DFT results

RuNb3Ta4 (No. 123)
functional: r2SCAN
DOS at EF with SOC: 0.94 per eV per atom
cohesive energy Ec including the spin-orbit interaction: 7.05 eV per atom